Simulation summary

ωB97X-D3(BJ) predicts that gaseous AsH(OH)⁺ (singlet, cation of: hydrido(hydroxo)arsenic) has a Hirshfeld charge on As of 0.83 e, a partial charge (Hirshfeld) of the lone H on central As of 0.06 e and a Hirshfeld (stockholder) charge of coordinated OH of 0.11 e.
ωB97X-D3(BJ) predicts that gaseous AsHF⁺ (singlet, cation of: fluorohydridoarsenic) has a Hirshfeld charge on As of 0.98 e, a Hirshfeld charge on H of 0.07 e and a Hirshfeld charge on F of -0.05 e.
ωB97X-D3(BJ) predicts that gaseous AsHEt⁻ (singlet, anion of: ethylhydridoarsenic) has a Hirshfeld charge on As of -0.58 e, a partial charge (Hirshfeld) of the lone H on central As of -0.10 e and a Hirshfeld charge on the ethyl group of -0.32 e.
ωB97X-D3(BJ) predicts that gaseous AsClBr2 (name: dibromochloroarsine) has a Hirshfeld charge on As of 0.32 e, a Hirshfeld charge on Cl of -0.12 e and a Hirshfeld charge q(Br) per atom of -0.10 e.
ωB97X-D3(BJ) gives gaseous AsHMe (name: hydrido(methyl)arsenic) a Hirshfeld charge on As of 0.08 e, a partial charge (Hirshfeld) of the lone H on central As of -0.03 e, a Hirshfeld fragment charge of the CH3 ligand of -0.05 e, a spin population (Hirshfeld) of the arsenic atom of 0.90, a Hirshfeld spin on the terminal H bound directly to the central As of 0.03 and a Hirshfeld spin on the Me ligand of 0.08.
ωB97X-D3(BJ) predicts that gaseous AsHPh⁺ (singlet, cation of: hydrido(phenyl)arsenic) has a Hirshfeld charge on As of 0.54 e, a partial charge (Hirshfeld) of the lone H on central As of 0.03 e and a Hirshfeld charge on the phenyl ligand of 0.43 e.
ωB97X-D3(BJ) predicts that gaseous AsBr2⁻ (singlet, anion of: arsenic dibromide) (remark: a ground state's spin is unsure) has a Hirshfeld charge on As of -0.32 e and a Hirshfeld charge q(Br) per atom of -0.34 e.
ωB97X-D3(BJ) gives gaseous AsH2(SiH3)⁺ (doublet, cation of: (silyl)arsine) a Hirshfeld charge on As of 0.43 e, a Hirshfeld atomic charge of each terminal H bound to the As centre of 0.08 e, a Hirshfeld charge of the silyl group of 0.40 e, a spin population (Hirshfeld) of the arsenic atom of 0.84, an integrated spin density per monoatomic H ligand of the central As (Hirshfeld partitioning) of 0.03 and a SiH3 group spin population (Hirshfeld) of 0.10.